Compound & Symmetry & System & Method & Remark & Result \\
\hline
intermetallic MgSc4In3 & Pmma & neutral vacancy on the Sc sublattice (site 1 of 2), 32-atom cell & r2SCAN+D3(BJ)-ATM+SOC & - & density of states within about 0.4 eV of the Fermi energy 0.750 states/eV per atom \\
intermetallic ZrRh2Cu & Fm-3m & neutral vacancy on the Zr sublattice, 32-atom cell & HSE06 & - & density of states within about 0.4 eV of the Fermi energy 0.488 states/eV per atom \\
intermetallic Ta3Pd2 & I4/mmm & neutral vacancy on the Ta sublattice (next to 5 Pd and 9 Ta), 25-atom cell & LDA & - & density of states within about 0.4 eV of the Fermi energy 0.791 states/eV per atom \\
delta-Pd2Al3 & - & - & LDA & - & density of states within about 0.4 eV of the Fermi energy 0.241 states/eV per atom \\
ScTeSe & Cmcm & - & LDA & - & density of states within about 0.4 eV of the Fermi energy 0.300 states/eV per atom \\
intermetallic Ta3Nb2Fe & Cmmm & neutral vacancy on the Ta sublattice (next to 4 Fe, 4 Nb and 6 Ta), 24-atom cell & r2SCAN+rVV10 & - & density of states within about 0.4 eV of the Fermi energy 1.101 states/eV per atom; spin polarization near the Fermi level -0.27 %; net spin magnetic moment per cell 4.07 μ_B; maximum local spin moment 2.320 μ_B \\
Ba4Au3Zn & Pmm2 & - & r2SCAN & - & density of states within about 0.4 eV of the Fermi energy 0.745 states/eV per atom \\
rock-salt indium phosphide & - & Au-on-In substitution, 1 in 27 & LDA & doubtful & density of states within about 0.4 eV of the Fermi energy 0.441 states/eV per atom \\
ZrNb2Si2C5 & P3m1 & Ge-on-C substitution (next to 3 Nb and 1 Si), 1 in 20 & r2SCAN-L & - & density of states within about 0.4 eV of the Fermi energy 0.277 states/eV per atom \\
Sc5Co2Ag & Fmmm & - & r2SCAN+SOC & - & density of states within about 0.4 eV of the Fermi energy 0.947 states/eV per atom \\
Mg6Si2N & Fm-3m & Sn-on-Mg substitution, 1 in 48 & HSE06 & - & density of states within about 0.4 eV of the Fermi energy 0.275 states/eV per atom \\
Zr5Sb3Se & P63/mcm & P substituting for Se, 1 in 4 & SOGGA & - & density of states within about 0.4 eV of the Fermi energy 0.570 states/eV per atom \\
intermetallic Ti2PdAl8 & P4/mmm & Hf-on-Ti substitution, 1 in 8 & optB88-vdW & - & density of states within about 0.4 eV of the Fermi energy 0.468 states/eV per atom \\
full-Heusler HfNi2Sn & Fm-3m & - & PBEsol & - & density of states within about 0.4 eV of the Fermi energy 0.559 states/eV per atom \\
intermetallic V4W5 & I4/mmm & - & HISS & - & density of states within about 0.4 eV of the Fermi energy 0.673 states/eV per atom \\
ordered Hf0.2Zr0.8N & I4/mmm & - & r2SCAN & - & density of states within about 0.4 eV of the Fermi energy 0.312 states/eV per atom \\
intermetallic ZrPtPdIn & F-43m & - & HISS & - & density of states within about 0.4 eV of the Fermi energy 0.430 states/eV per atom \\
GeTe & C2/m & - & r2SCAN+D3(BJ) & - & density of states within about 0.4 eV of the Fermi energy 0.221 states/eV per atom \\
intermetallic Pd7Al & Fm-3m & neutral vacancy on the Pd sublattice (next to 12 Pd), 32-atom cell & PBEsol & - & density of states within about 0.4 eV of the Fermi energy 1.125 states/eV per atom \\
intermetallic MgYSc4 & P4/mmm & - & r2SCAN+SOC & - & density of states within about 0.4 eV of the Fermi energy 1.512 states/eV per atom \\
magnesium yttrium carbide MgY3C & Pm-3m & neutral vacancy on the C sublattice, 40-atom cell & r2SCAN & - & density of states within about 0.4 eV of the Fermi energy 0.934 states/eV per atom \\
intermetallic ScRh2Ni & P4/mmm & Ir-on-Rh substitution, 1 in 16 & SCAN+rVV10 & - & density of states within about 0.4 eV of the Fermi energy 0.967 states/eV per atom \\
Ca2IrPd3Ga4 & P-4m2 & - & BEEF-vdW & - & density of states within about 0.4 eV of the Fermi energy 0.433 states/eV per atom \\
lithium iron phosphide LiFe2P2 & Fmmm & - & PBEsol+SOC & - & density of states within about 0.4 eV of the Fermi energy 0.634 states/eV per atom \\